First-principles data

## Au1 B3 Sb3 [Pm, No. 6]
PET-MAD-S 1.6 (machine-learned potential) results
lowest optical phonon at the zone centre (negative if imaginary): -74.81 cm⁻¹

## FeCoPtNi5 [P4/mmm]
EAM (force field) results
lowest optical phonon at the zone centre (negative if imaginary): 116.5 cm⁻¹

## hafnium titanium molybdenum oxide (Hf2TiMoO8) [Cm, No. 8]
CHGNet 0.3.0 (machine-learned potential) results
lowest optical phonon at the zone centre (negative if imaginary): -47.77 cm⁻¹

## TiSiO4 [F-43m], at 1.5 GPa
GGA-PBEsol results
lowest optical phonon at the zone centre (negative if imaginary): -66.66 cm⁻¹
mean electronic relative permittivity: 2.589

## B1 titanium(IV) carbide, (001) biaxial strain, ε = +0.75%
GGA-PBE results
lowest optical phonon at the zone centre (negative if imaginary): 493.1 cm⁻¹

## Ga-Al compound GaAl2 [I4/mmm, No. 139], under 2.5 GPa
PET-OMAD-S (machine-learned potential) results
lowest optical phonon at the zone centre (negative if imaginary): 89.58 cm⁻¹

## sodium niobium selenide (NaNbSe2) [P6_3/mmc, No. 194], (0001) biaxial strain, ε = -2.4%
MACE-MPA-0 (machine-learned potential) results
lowest optical phonon at the zone centre (negative if imaginary): 36.26 cm⁻¹

## Al2 N1 P1 [P3m1, No. 156]
PW91 results
remark: doubtful: the k-mesh, or the interpolation on it, may be too coarse
lowest optical phonon at the zone centre (negative if imaginary): 147.6 cm⁻¹